DFT results

According to ωB97X-D3(BJ), gaseous Zr(NMe2)3(SMe)⁺ (doublet, cation of: tris(dimethylamido)(methanethiolato)zirconium) has a maximum N-Zr-S angle of 118 degrees.